{"compound": "Al2InGaO6", "space_group": "R3", "system": "Mo substituting for Al (site 2 of 2), 1 in 8", "method": "PBEsol", "calculated largest energy gap near the Fermi level [eV]": 2.716, "calculated E_gap (HOMO-LUMO) [eV]": 0.032}
{"compound": "triclinic titanium niobium vanadium oxide Ti2NbVO8", "space_group": "P1", "method": "HSE06", "calculated largest energy gap near the Fermi level [eV]": 2.078, "calculated E_gap (HOMO-LUMO) [eV]": 0.810, "maximum local spin moment [μ_B]": 1.345}